Formula & Symmetry & Case & Theory & Remark & Result \\
\hline
PtGe2 & Pnnm & -1% biaxial strain in the (001) plane & PBEsol & - & density of states N(E) averaged over approximately E_F ± 0.2 eV 0.376 states/eV per atom; strain-induced change in total energy 3.084 meV per atom; half-trace of the in-plane stress tensor (compression negative) -2.606 GPa \\
Co2NiAl & P4/mmm & -1% uniaxial strain along [110] & PBEsol & - & density of states N(E) averaged over approximately E_F ± 0.2 eV 1.212 states/eV per atom; average electron speed at the Fermi level 1.859 10⁵ m/s; spin polarization near E_F -71.75 %; highest spin magnetic moment among all atomic sites 1.300 μ_B; strain-induced change in total energy 0.883 meV per atom; σ_uniaxial (tensile > 0) -2.632 GPa \\
TiCoGe & P6₃/mmc & cell parameters taken from MnCoGe & HISS & - & density of states N(E) averaged over approximately E_F ± 0.2 eV 0.218 states/eV per atom; spin polarization near E_F -6.68 %; highest spin magnetic moment among all atomic sites 1.435 μ_B \\
AuInSn₂ & P4/mmm & - & vdW-DF2 & doubtful & density of states N(E) averaged over approximately E_F ± 0.2 eV 0.569 states/eV per atom; average electron speed at the Fermi level 6.565 10⁵ m/s \\
AlB2-type MgB₂ & P6/mmm & shear strain of +1.5% between the [11̄00] and [112̄0] directions & r²SCAN+rVV10 & - & density of states N(E) averaged over approximately E_F ± 0.2 eV 0.219 states/eV per atom; average electron speed at the Fermi level 8.718 10⁵ m/s; strain-induced change in total energy 1.272 meV per atom; shear stress σ_s 2.899 GPa \\
Sc₆Ga₂O & Fm3̄m & - & PBEsol & doubtful: the average over energy may be far from the value at the Fermi level itself, and can even change the other way & density of states N(E) averaged over approximately E_F ± 0.2 eV 0.987 states/eV per atom \\
MoCoAl₂ & P4/mmm & - & PBEsol & not the ground state; doubtful & density of states N(E) averaged over approximately E_F ± 0.2 eV 0.867 states/eV per atom; average electron speed at the Fermi level 2.731 10⁵ m/s; Hill shear modulus 78.48 GPa; E_Hill 206.2 GPa; C11 268.6 GPa; C12 140.7 GPa \\
Zr₃Ni₂Ga & P4/mmm & - & HISS & - & density of states N(E) averaged over approximately E_F ± 0.2 eV 0.676 states/eV per atom \\
TaHfMo₂P₄ & Amm2 & - & LDA & - & density of states N(E) averaged over approximately E_F ± 0.2 eV 0.309 states/eV per atom \\
Ti₂InC MAX phase & - & -0.75% uniaxial deformation along [0001] & PBEsol & - & density of states N(E) averaged over approximately E_F ± 0.2 eV 0.305 states/eV per atom; strain-induced change in total energy 0.656 meV per atom; σ_uniaxial (tensile > 0) -1.871 GPa \\
V2Nb3N5 & P-6m2 & - & PBEsol & - & density of states N(E) averaged over approximately E_F ± 0.2 eV 0.166 states/eV per atom; Hill shear modulus 231.3 GPa; E_Hill 565.2 GPa; C11 602.0 GPa; C12 213.3 GPa; C13 148.9 GPa \\
fluorite-type PtAl₂ & Fm3̄m & - & r²SCAN+rVV10 & - & density of states N(E) averaged over approximately E_F ± 0.2 eV 0.377 states/eV per atom; average electron speed at the Fermi level 10.38 10⁵ m/s \\
CaScNi₂As₂ & P3̄m1 & - & MS1 & - & density of states N(E) averaged over approximately E_F ± 0.2 eV 0.617 states/eV per atom \\
Ir2Ni4In2BC & I4/mmm & - & HSE06 & - & density of states N(E) averaged over approximately E_F ± 0.2 eV 0.366 states/eV per atom \\
HfCo₂Ga & Fm3̄m & -2% uniaxial deformation along [111] & PBEsol & - & density of states N(E) averaged over approximately E_F ± 0.2 eV 0.446 states/eV per atom; average electron speed at the Fermi level 3.390 10⁵ m/s; spin polarization near E_F 56.47 %; highest spin magnetic moment among all atomic sites 0.560 μ_B; strain-induced change in total energy 4.566 meV per atom; σ_uniaxial (tensile > 0) -5.711 GPa \\
La₂Ag₃AuSi₄ & C222 & - & r2SCAN & - & density of states N(E) averaged over approximately E_F ± 0.2 eV 0.240 states/eV per atom \\
CaTiAu₂Ge & I4̄m2 & - & LDA & - & density of states N(E) averaged over approximately E_F ± 0.2 eV 0.575 states/eV per atom \\
ZrTi₃N₄ & Pmmm & - & PBEsol & - & density of states N(E) averaged over approximately E_F ± 0.2 eV 0.386 states/eV per atom \\
Hf₅Pd & P4/mmm & - & HSE06 & - & density of states N(E) averaged over approximately E_F ± 0.2 eV 0.722 states/eV per atom; Hill shear modulus 60.07 GPa; E_Hill 153.7 GPa; C11 213.5 GPa; C12 51.22 GPa; C13 88.46 GPa \\
BaPdCuSi & R3m & - & PBEsol & - & density of states N(E) averaged over approximately E_F ± 0.2 eV 0.430 states/eV per atom; average electron speed at the Fermi level 6.123 10⁵ m/s; Hill shear modulus 25.15 GPa; E_Hill 67.07 GPa; C11 134.7 GPa; C12 58.60 GPa \\
CoBiS & Pmn21 & - & LDA & - & density of states N(E) averaged over approximately E_F ± 0.2 eV 0.463 states/eV per atom \\
La₂Ge₂Se & R3̄m & shear strain of +1.5% between the [0001] and [112̄0] directions & r²SCAN+SOC & - & density of states N(E) averaged over approximately E_F ± 0.2 eV 0.349 states/eV per atom \\
Ca₂RuGaN & P4/mmm & - & r²SCAN+SOC & - & density of states N(E) averaged over approximately E_F ± 0.2 eV 0.282 states/eV per atom \\
Heusler ZrPd2Al & Fm-3m & +2% biaxial strain in the (001) plane & PBEsol & - & density of states N(E) averaged over approximately E_F ± 0.2 eV 0.681 states/eV per atom; average electron speed at the Fermi level 3.870 10⁵ m/s; strain-induced change in total energy 4.127 meV per atom; half-trace of the in-plane stress tensor (compression negative) 2.254 GPa \\